Within r²SCAN, the (10-10) surface of Ba3SrSb2O9 (P63/m) is found to have a surface energy of 1.02 J/m2.

monoclinic Ni1 Rh1 Sb6 (C2/m) was studied in r2SCAN+rVV10, where its magnetic moment equals 0.00 μB/atom.

tetragonal Hg1 Si1 Te4 Tl2 (I-42m) was studied in r2SCAN+rVV10, where its shear modulus equals 13 GPa and its Young's modulus equals 33 GPa.

orthorhombic Li4SiS4 (lithium orthothiosilicate) (Cmcm) was studied in r2SCAN+rVV10, where its volume equals 17.9 Å³/atom.

monoclinic Co1 Cu4 Li3 O8 (C2/m) was studied in r²SCAN, where its formation energy equals -1.23 eV/atom.

hexagonal As1 Ta3 Te3 (P6_3/m) was studied in PBEsol, where its density equals 10.27 g/cm³, its energy above competing phases equals 7 meV/atom and its states at Fermi level equals 0.26 per eV per atom.

Within r2SCAN+rVV10, 1T-zirconium(IV) telluride is found to have a magnetic moment of 0.00 μB/atom.

Within r²SCAN, the (310) facet of A15 columbium is found to have a work function of 3.93 eV. In experiments on Nb (Im-3m), the work function is 4.18 eV (single crystal, (310) face, thermionic emission).

ZrOsGe (P-62m) was studied in r²SCAN, where its shear modulus equals 105 GPa and its Young's modulus equals 271 GPa.

orthorhombic F8 Mo1 Rb2 (Pnma) was studied in r2SCAN+rVV10, where its volume equals 15.0 Å³/atom.

triclinic ordered BaIn0.0625Al1.9375O4 (P1) was studied in r²SCAN, where its formation energy equals -3.28 eV/atom.

Within r²SCAN, monoclinic Cu2 Se2 Si1 Te2 Zn1 (C2) (remark: no self-trapped carrier was found) is found to have a hole self-trapping energy of 0.00 eV.